Computed values

gas-phase abstraction Rh(cod)Cp + CH3 → Rh(cyclo[CH2CH2CHCHCH2CHCHCH])Cp + CH4, cod: 1,5-cyclooctadiene / transition-state theory with Eckart tunneling on PW6B95-D3(BJ)//ωB97X-D3(BJ) (remark: not checked against measurements) / log10(k_∞/cm³ molecule⁻¹ s⁻¹) at 100 °C: -15.9 / log10(k_∞/cm³ molecule⁻¹ s⁻¹) at 200 °C: -15.4 / log10(k_∞/cm³ molecule⁻¹ s⁻¹) at 300 °C: -15.0 / log10(k_∞/cm³ molecule⁻¹ s⁻¹) at 400 °C: -14.7
clean silicon (111) surface with a 2×2 array of adatoms, reaction B2H6(g) → BH3* + BH3(g) (dissociative adsorption; one BH3 stays on the Si rest atom) at an adatom and the nearest rest atom (bare Si and bare Si), 1.54 nm² supercell / rev-vdW-DF2//r2SCAN+rVV10 (remark: not checked against measurements) / reactant adsorption energy (negative if bound): -0.32 eV / E_rxn (separated products vs. separated reactants): 0.51 eV
glassy InGaZnO4, O atom (neighbours Zn at 1.92 Å (which has 4 O), In at 2.08 Å (5 O), In at 2.08 Å (5 O); 3.91 Å from the defect) at an O vacancy (charge 0; the missing O was bonded to 2 In and 2 Zn; nearest metals In at 1.4 Å, Zn at 1.8 Å, In at 2.4 Å, Zn at 2.8 Å and In at 3.8 Å) / LAK on r2SCAN geometries (remark: such values missed their lab check; a learned potential made the glass) / ¹⁷O C_Q: -2.71 MHz / asymmetry η_Q of the quadrupole coupling tensor: 0.41
gaseous Sn(SiH3), name: (silyl)tin / ωB97M-V without VV10//ωB97X-D3(BJ) / total dipole moment: 0.93 D
wurtzite AlN with Ca on 16.7% of the cation sites and Ti on 16.7% of the cation sites, (0001) film at 0% biaxial strain, one quasi-random Al32Ca8Ti8N48 cell / LDA (remark: not checked against measurements) / cell length a: 3.229 angstrom / lattice constant c: 5.040 angstrom
first intermediate in the aqueous cleavage of the Hf-O bond of Hf(OH)3-OTi(OH)3 (a cluster model of doped or mixed HfO2) by HCl, 3 further explicit waters, etchant at 1 mol/L, its parts already together, a path on which the metal first binds the new group; at this point: with the bond whole and a new group other than water on the metal / ωB97M-V/SMD//B3LYP-D4 / Wiberg bond order between the central Hf and the leaving O: 0.70 / IAO partial charge of the central Hf: 1.62 e / IAO-derived partial atomic charge on the O being displaced: -0.75 e / Wiberg bond index of the newly formed Hf–Cl bond: 0.64
gas-phase dissociative electron attachment e⁻ + PCl2(NHMe) → PCl(NHMe)⁻ + Cl / ωB97M-V//ωB97X-D3(BJ) (remark: not checked against measurements) / 0 K thermochemical threshold energy: 2.33 eV
the reaction HCOOH* → COOH* + H* on Rh(211) / RPBE//rev-vdW-DF2 (remark: not checked against measurements) / reaction energy E_rxn, non-interacting separate adsorbates: -0.49 eV
NiSi [Pnma, No. 62], Ni-rich by 0.2 at.% / r2SCAN + dilute-defect thermodynamics (remark: this method missed its lab check on diffusion in compounds; a lower path may exist) / apparent activation energy of b-axis diffusion at 300 °C, Ni vacancy mechanism, formation plus migration: 4.34 eV / effective activation energy for diffusion along b via the Si antisite-vacancy pair at 300 °C (formation + migration): 8.20 eV
gaseous TaOI2, name: diiodooxotantalum / CCSD(T)//ωB97X-D3(BJ) (remark: not checked against measurements; probably a little low, as the bonds to iodine come out too short) / electron affinity at the fixed neutral geometry: 1.90 eV
bare W(110), tetrakis(dimethylamido)hafnium adsorbed on a full inhibitor layer of 1,2-ethanedithiol (bound by ethanedithiol → C2H4* + 2 S* + H2; 2.0 per nm²), 1.48 nm² cell / r2SCAN+rVV10 (remark: not checked against measurements; the inhibitors move aside, over an unknown barrier) / E_ads of the molecule (negative = bound): -1.09 eV
amorphous Si2N2O with 1.7 NH2, 3.4 OH and 3.4 NH per nm², C atom (in C5HF6O2, which has no bond to the surface; bonded to 3 F and C; one of 2 alike) of reacted hexafluoroacetylacetone (enol) (split into C5HF6O2 (with no bond to the surface) and H (on N)), coverage 0.85 per nm² / HSE06 ΔSCF on r2SCAN+rVV10 geometries (remark: its lab check passed, but had no case like this; one small patch, and a learned potential made the glass; the surface is metastable, as it has a lower form; other products may be lower) / binding energy E_b of the carbon 1s level with respect to the vacuum level of the surface without adsorbates (calibrated to one measured line): 296.79 eV
adsorbate-free Cu(111), Hf atom (bonded to 4 O, and to 2 Cu of the surface) of intact adsorbed Hf(OMe)4, surface coverage 1.14 nm⁻² / RPBE ΔSCF on r2SCAN+rVV10 geometries (remark: its lab check passed, but had no case like this; its calibration, in a metal, may not carry over; less sure for a transition metal in a compound) / Hf 4f7/2 core-electron binding energy (CEBE) from E_F on a scale anchored to one measured line: 15.71 eV
TiN(100) (clean surface), reaction Ru(EtCp)(dmpd) → Ru(dmpd)* + EtCp* (Ru(EtCp)(dmpd) = (2,4-dimethylpentadienyl)(ethylcyclopentadienyl)ruthenium) at a full inhibitor layer of acetic acid (bound by AcOH → C2H3O2* + ½ H2; 5.6 per nm²), 1.78 nm² supercell, gas pressure 10 Pa / transition-state theory on r2SCAN+rVV10 (remark: not checked against measurements; a surface atom is drawn up, over an unknown barrier; from a constrained structure, not a true saddle; its electronic state is in doubt; the final products' energy is unknown; with estimated vibrations) / log₁₀ of the net reaction rate per surface site (s⁻¹) at 150 °C, side reactions ignored: -73.9 / log₁₀ of the net reaction rate per surface site (s⁻¹) at 250 °C, side reactions ignored: -60.0 / log₁₀ of the net reaction rate per surface site (s⁻¹) at 350 °C, side reactions ignored: -50.5
the (31-43) twin boundary in hcp Ti / r²SCAN (remark: r2SCAN puts another bulk phase lower; may depend on the cell's size; the boundary is a wide layer) / radius of the largest empty sphere, measured to the nearest atom center: 2.04 angstrom
bare Cu(111) versus amorphous Si3N4 with 4.3 NH2 and 4.3 NH per nm², initial uptake of isopropoxodimethylaluminium with no inhibitor, partial pressure of the precursor: 10 Pa / transition-state theory on rev-vdW-DF2//r2SCAN+rVV10 (no better than guessing on published processes) (remark: this method missed its lab check on sticking probabilities; first steps on ideal surfaces, not a film's selectivity; one patch of a glass that a learned potential made; the limits are for a further step that takes 1 s or no time; the slab has a lower form; this approach missed its lab check on selectivity; uptake on Cu(111) may be too high) / lower estimate of log10 of the relative uptake rate, Cu(111) vs. Si3N4, at T = 250 °C: -1.3 / lower estimate of log10 of the relative uptake rate, Cu(111) vs. Si3N4, at T = 350 °C: -1.9 / upper bound on log10 of the uptake-rate ratio, Cu(111) to Si3N4, at 250 °C: 0.0 / upper bound on log10 of the uptake-rate ratio, Cu(111) to Si3N4, at 350 °C: -0.4
Er-substituted polar orthorhombic HfO2 with Er on 18.8% of cation sites and 4.69% of the O sites vacant to compensate it, cell and ions relaxed to zero stress, single Hf26Er6O61 SQS cell, single-domain state, 1 along the long axis, 3 along P measured from the fluorite phase / r²SCAN (remark: not checked against measurements; the polar phase is strongly distorted; functionals disagree widely) / e33: -0.05 C/m2
reaction Sc(cyclo[CCHCHCHCH])Cp2* → ScCp2* + cyclo[CCHCHCHCH]* on Al/Sc-terminated Al3Sc(111) / r2SCAN+rVV10//rev-vdW-DF2 (remark: this method puts whole depositions too far uphill; the surface itself rearranges) / reaction energy E_rxn, non-interacting separate adsorbates: 0.15 eV
4H-polytype SiC, (0001) surface with bilayer steps, remaining dangling bonds terminated by H, reaction SiH4(g) → SiH3* + H* (dissociative adsorption; SiH3 goes to the C atom and H to the Si atom) at an atom of a step's edge and the lower terrace's nearest (bare C and bare Si), 2.62 nm² supercell / RPBE//r2SCAN+rVV10 (remark: r2SCAN+rVV10 missed its lab check on barriers) / E_a from the adsorbed state: 0.33 eV / ΔE_TS with reactants at infinite separation as reference: 0.47 eV / reverse barrier: 2.94 eV / ΔE‡_overall, largest rise from any state to a subsequent one: 0.47 eV
HfSiO4 with an amorphous structure, one Kr atom, bottleneck of one cell, ring = 3 Hf + 4 Si + 7 O, d(bottleneck center–nearest atom) = 1.94 Å in the unperturbed host, guest–host d_min = 2.53 Å for Kr···O / r2SCAN+rVV10 (remark: a learned potential made the glass; bonds of the glass change) / hop distance over the barrier: 3.3 angstrom / max net atomic shift over the hop (glass atoms only): 1.1 angstrom / E_TS − E(shallower site) for that single hop at coarser settings: 0.49 eV / hopping barrier for that one jump from its deeper minimum, using coarser settings: 1.22 eV
cubic CaF2, Ni_i, best-case growth conditions for incorporation, μ_Ni = 0 eV with the elemental standard state as zero / r2SCAN with HSE06 band edges (remark: a lower state may be missing; not checked against measurements) / energy of formation for net charge +1 with the electron chemical potential at the VBM: -1.42 eV / energy of formation for net charge 0 with the electron chemical potential at the VBM: 5.58 eV / energy of formation for net charge -2 with the electron chemical potential at the VBM: 21.88 eV / midgap formation energy: 3.30 eV
interstitial H at the coincidence interface of Al-terminated θ-CuAl2(001) with Ti(0001), minimum-energy site, one solute / 1.08 nm², 3:15 surface supercell match, θ = 15°, Ti strains 0.1% and -3.6% / r²SCAN (remark: an idealized interface, with no sites tried inside the Ti; the partner has distorted; the host has moments that may be an artifact; the interface was relaxed in a higher electronic state) / solute-to-nearest-Ti distance for the H solute: 1.86 angstrom / hydrogen solute atomic volume from Voronoi analysis: 10.2 Å3
bare Ru(0001) substrate, ordered monolayer of the thiol C2H6S (R-SH → RS* + ½ H2, R = ethyl), molecular coverage 5.29 nm⁻², 1 per periodic cell / BEEF-vdW on rev-vdW-DF2 geometries (remark: this kind of calculation missed its lab check; such changes were mostly too negative) / work function change upon coating: -2.24 eV
wurtzite AlN with Hf on 18.8% of the cation sites and compensating vacancies on 6.25% of the cation sites, stress-free, one quasi-random Al36Hf9N48 cell / r2SCAN+rVV10 / static dielectric constant perpendicular to c at fixed strain: 8.98 / static relative permittivity ε_r along c at constant strain: 15.66